- Pd6GaAl2 (P4_2/mnm): DFT-r2SCAN unscreened plasma energy of the conduction electrons 5.33 eV, minimum Drude plasma frequency over polarization directions 4.77 eV, lowest bulk plasmon energy 15.11 eV, localized surface plasmon resonance quality factor −ε1/ε2 at 633 nm 0.59, solar absorptance of an opaque sample 32 %, luminous transmittance of a 10 nm thick film 35 %
- CaRhAs2 (Cmcm): DFT-r2SCAN unscreened plasma energy of the conduction electrons 4.14 eV, minimum Drude plasma frequency over polarization directions 2.08 eV, lowest bulk plasmon energy 16.92 eV, localized surface plasmon resonance quality factor −ε1/ε2 at 633 nm 0.05, solar absorptance of an opaque sample 44 %, luminous transmittance of a 10 nm thick film 37 %
- Hf4SnC2S (P-6m2): DFT-r2SCAN unscreened plasma energy of the conduction electrons 4.00 eV, minimum Drude plasma frequency over polarization directions 2.38 eV, lowest bulk plasmon energy 19.89 eV, localized surface plasmon resonance quality factor −ε1/ε2 at 633 nm 0.14, solar absorptance of an opaque sample 46 %, luminous transmittance of a 10 nm thick film 32 %
- Pd3Au2B (Immm): DFT-r2SCAN unscreened plasma energy of the conduction electrons 5.71 eV, minimum Drude plasma frequency over polarization directions 5.43 eV, lowest bulk plasmon energy 23.09 eV, localized surface plasmon resonance quality factor −ε1/ε2 at 633 nm 0.40, solar absorptance of an opaque sample 36 %, luminous transmittance of a 10 nm thick film 33 %
- YMg4Cu2 (P4_2/mnm): DFT-r2SCAN unscreened plasma energy of the conduction electrons 5.00 eV, minimum Drude plasma frequency over polarization directions 4.82 eV, lowest bulk plasmon energy 11.42 eV, localized surface plasmon resonance quality factor −ε1/ε2 at 633 nm 1.2, solar absorptance of an opaque sample 27 %, luminous transmittance of a 10 nm thick film 32 %
- Ti4ZnC2As (P-6m2): DFT-r2SCAN unscreened plasma energy of the conduction electrons 3.57 eV, minimum Drude plasma frequency over polarization directions 2.01 eV, lowest bulk plasmon energy 17.44 eV, solar absorptance of an opaque sample 46 %, luminous transmittance of a 10 nm thick film 29 %, hyperbolic bandwidth 0.00 eV
- Ca2LaIr2 (Immm): DFT-r2SCAN unscreened plasma energy of the conduction electrons 3.59 eV, minimum Drude plasma frequency over polarization directions 2.68 eV, lowest bulk plasmon energy 11.71 eV, solar absorptance of an opaque sample 49 %, luminous transmittance of a 10 nm thick film 28 %, hyperbolic bandwidth 0.00 eV
- Cu5In (P-62m): DFT-r2SCAN unscreened plasma energy of the conduction electrons 8.16 eV, minimum Drude plasma frequency over polarization directions 7.73 eV, lowest bulk plasmon energy 12.25 eV, localized surface plasmon resonance quality factor −ε1/ε2 at 633 nm 3.0, solar absorptance of an opaque sample 20 %, luminous transmittance of a 10 nm thick film 43 %
- Ag2Au5Ga (Pbam): DFT-r2SCAN unscreened plasma energy of the conduction electrons 6.47 eV, minimum Drude plasma frequency over polarization directions 5.63 eV, localized surface plasmon resonance quality factor −ε1/ε2 at 633 nm 1.7, solar absorptance of an opaque sample 21 %, luminous transmittance of a 10 nm thick film 38 %, hyperbolic bandwidth 0.00 eV
- TiPdAuGa (F-43m): DFT-r2SCAN unscreened plasma energy of the conduction electrons 4.53 eV, lowest bulk plasmon energy 13.15 eV, solar absorptance of an opaque sample 47 %, luminous transmittance of a 10 nm thick film 23 %, average interband contribution to Im(ε) in the 800–2500 nm range 26
- ZrRh5Ga4 (P4/mmm): DFT-r2SCAN unscreened plasma energy of the conduction electrons 4.36 eV, minimum Drude plasma frequency over polarization directions 3.91 eV, lowest bulk plasmon energy 13.57 eV, solar absorptance of an opaque sample 45 %, luminous transmittance of a 10 nm thick film 25 %, hyperbolic bandwidth 0.00 eV
- LaAuSe (P4/nmm): r²SCAN+rVV10 unscreened plasma energy of the conduction electrons 1.56 eV, minimum Drude plasma frequency over polarization directions 0.90 eV, lowest bulk plasmon energy 10.91 eV, solar absorptance of an opaque sample 59 %, luminous transmittance of a 10 nm thick film 56 %, hyperbolic bandwidth 0.00 eV
- Ba3Pd3Ge (Cmcm): DFT-r2SCAN unscreened plasma energy of the conduction electrons 2.23 eV, minimum Drude plasma frequency over polarization directions 1.50 eV, lowest bulk plasmon energy 9.40 eV, localized surface plasmon resonance quality factor −ε1/ε2 at 633 nm 0.00, solar absorptance of an opaque sample 48 %, luminous transmittance of a 10 nm thick film 38 %
- MgAg2Zn (Imm2): DFT-r2SCAN unscreened plasma energy of the conduction electrons 7.36 eV, minimum Drude plasma frequency over polarization directions 5.87 eV, lowest bulk plasmon energy 8.69 eV, localized surface plasmon resonance quality factor −ε1/ε2 at 633 nm 1.2, solar absorptance of an opaque sample 21 %, luminous transmittance of a 10 nm thick film 23 %
- NiAu2Sn2 (I4_1/amd): DFT-r2SCAN unscreened plasma energy of the conduction electrons 6.28 eV, minimum Drude plasma frequency over polarization directions 5.16 eV, lowest bulk plasmon energy 12.58 eV, localized surface plasmon resonance quality factor −ε1/ε2 at 633 nm 0.78, solar absorptance of an opaque sample 28 %, luminous transmittance of a 10 nm thick film 26 %
- Hf3Au4Ge2 (P-62m): DFT-r2SCAN unscreened plasma energy of the conduction electrons 2.62 eV, minimum Drude plasma frequency over polarization directions 2.29 eV, lowest bulk plasmon energy 13.23 eV, solar absorptance of an opaque sample 50 %, luminous transmittance of a 10 nm thick film 23 %, hyperbolic bandwidth 0.00 eV